First-principles data

With PET-OMat-S (machine-learned potential), we obtain for Ir₂Pd₃RuSi₃ (space group No. 38) (keeping the RuPd₃Ni₂Si₃ lattice) a K_0 of 310 GPa.
With RPA@PBEsol, we obtain for CuCo₃NbTa (space group No. 160) (remark: doubtful: it includes the strain energy of another functional's geometry) a ΔE_f of -0.04 eV/atom.
Calculations on CrAsSe₄ (space group No. 12) (FM configuration) with DFT-HSE06 yield a theoretical VBM–CBM gap of 0.00 eV.
With BEEF-vdW, we obtain for NiHf₃N (space group No. 63) a mean atomic volume of 15.7 A^3/atom.
With PET-OMat-S+D3(BJ) (machine-learned potential), we obtain for titanite-type CaGe₂O₅ (space group No. 15) (-2.4% (100) biaxial strain) a strain energy of 13.48 meV atom⁻¹ and an average in-plane normal stress (+ tensile, − compressive) of -8.056 GPa.
With r²SCAN-L, we obtain for Hg2Be2SeTe3 (space group P3m1) a ΔE_f of -0.22 eV/atom.
With WC, we obtain for GaCuMn₂N (space group No. 123) (remark: not the ground state) a density of states within about 0.2 eV of the Fermi energy of 0.643 states/eV per atom, an electron spin polarization in an energy window around E_F of -24.77 % and a highest spin moment of any atom of 2.970 Bohr magnetons.
With DFT-r2SCAN, we obtain for CoMnP (space group No. 189) a K_0 of 171 GPa.
With HSE06+D3(BJ), we obtain for PO₂ (space group No. 14) a theoretical minimum direct band gap of 6.298 eV.
Calculations on SrMg2Au2Al2 (space group R-3m) with rMS-RPBEl yield a mean atomic volume of 23.0 A^3/atom.
Calculations on Ru₂SiGe (space group No. 164) with WC yield a density of states within about 0.4 eV of the Fermi energy of 0.234 states/eV per atom.
Calculations on W2Ru4IrPt (space group P1) with DFT-HSE06 yield a theoretical VBM–CBM gap of 0.00 eV.